First-principles data

baddeleyite-type hafnium oxide, Nᵢ-Nᵢ complex, charge state 0, C1 symmetry
functional: PBEsol at r2SCAN's lattice
bond length N-N (at the defect): 1.150 Å

clean Ir(111) surface, N atom (bonded to N, and to Ir of the surface) of intact adsorbed N2, adsorbate coverage of 0.98 per nm²
functional: r2SCAN+rVV10
bond length N-N: 1.11 Å
bond length N-Ir (to the surface): 1.92 Å
height above the adsorbate-free surface's top heavy atom: 2.1 Å